r2SCAN meta-GGA run on monoclinic O6S2Si [No. 14] finished: CBM effective mass = 1.98 m_e